crystal  space group  system  method  remark  work function [eV]
trigonal AgAuIn2Ni  P3m1, trigonal  (11-20) surface plane, 8.8 Å slab  MS1  -  4.4
HfCu2Si2  I4/mmm  (100) surface, 7.4 Å film  HSE  -  4.7
orthorhombic MoNi5Pt6  Immm, orthorhombic  (001) surface plane, 17.1 Å slab  r²SCAN  doubtful  5.1
MgLaCuZn  F-43m  (110) surface, 12.2 Å film  GGA-PBEsol  -  3.0
trigonal AgMg6Pt2  P-3m1, trigonal  (10-10) surface plane, 4.0 Å slab  WC  doubtful  2.6
Ti5Mo  P-1  (110) surface, 5.3 Å film  mTASK  -  3.2
tetragonal CaPPd2Si  I4mm, tetragonal  (100) surface plane, 6.2 Å slab  HSE  -  4.0
orthorhombic Ge6NiY2  Amm2, orthorhombic  (010) surface plane, 4.0 Å slab  r2SCAN+SOC  -  4.5
tetragonal AgAu4Nb  P4/mmm, tetragonal  (110) surface plane, 6.1 Å slab  r²SCAN  -  4.6
tetragonal CaMnNiP2  I-4m2, tetragonal  (100) surface plane, 3.8 Å slab  PBEsol+SOC  -  3.5
tetragonal In2La4O  I4/mmm, tetragonal  (100) surface plane, 9.8 Å slab  GGA-PBEsol  -  2.8
tetragonal Fe3Hf4Mn  P4/mmm, tetragonal  (110) surface plane, 4.4 Å slab  r²SCAN  doubtful  4.2
V5Ga3  I-4m2  (100) surface, 9.1 Å film  N12  -  4.1
orthorhombic Au2LaNi  Cmcm, orthorhombic  (110) surface plane, 11.5 Å slab  HSE  -  4.3
hexagonal CTi2V  P6_3/mmc, hexagonal  (11-20) surface plane, 5.9 Å slab  GGA-PBEsol  -  3.2
monoclinic ordered Hf0.5Zr0.25Ti0.25N  C2/m, monoclinic  (010) surface plane, 6.3 Å slab  r²SCAN  -  3.2
monoclinic Co2Ir3Ru2  C2/m, monoclinic  (100) surface plane, 8.7 Å slab  vdW-DF-cx  -  4.7
rhombohedral FeRh4Si2  R-3m, rhombohedral  (0001) surface plane, 13.3 Å slab  HSE  -  4.4
CaMn2NP  -  thin film exposing the (100) face, approximately 7 Å thick, indexed in the unit cell of the ordered structure  HSE12s  doubtful: this k-mesh is coarse for a metal  3.4
tetragonal Ba2Zn  I4/mcm, tetragonal  (101) surface plane, 11.0 Å slab  GGA-PBEsol  -  2.5
Ni2CuAl3  P4/mmm  (110) surface, 8.2 Å film  rev-vdW-DF2  -  4.9
RuPt2  I4/mmm  (001) surface, 11.7 Å film  optB88-vdW  -  5.4
orthorhombic Al2B2CoMn2  Cmmm, orthorhombic  (100) surface plane, 5.7 Å slab  GGA-PBEsol  doubtful: the cells may differ in a second way, such as a distortion that only some of them made, so their differences needn't come from the stated change  4.1
B6MgSc2  -  thin film exposing the (10-10) face, t_film ≈ 14 Å, surface ∥ parent {11-20}_hex  optB88-vdW  -  4.0
monoclinic Fe5PdPt4  P2/m, monoclinic  (110) surface plane, 6.9 Å slab  r²SCAN  -  4.6
tetragonal AgAu5Zn4  P4/mmm, tetragonal  (110) surface plane, 8.6 Å slab  N12  -  4.4
cubic CuMgPd2  Fm-3m, cubic  (110) surface plane, 10.7 Å slab  r2SCAN+SOC  -  4.3
Sr3Ti2O6  I4/mmm  (101) surface, 11.5 Å film  r2SCAN+SOC  -  1.7
rhombohedral CoIr  R-3m, rhombohedral  (0001) surface plane, 8.3 Å slab  GGA-PBEsol  -  5.6
tetragonal Mo2RuV3  P4/mmm, tetragonal  (101) surface plane, 11.4 Å slab  r2SCAN+SOC  -  3.8
tetragonal NiPt2Y3  P4/mmm, tetragonal  (101) surface plane, 13.0 Å slab  HSE  -  3.6
orthorhombic CoFeSi  Pnma, orthorhombic  (010) surface plane, 5.6 Å slab  LDA  -  5.0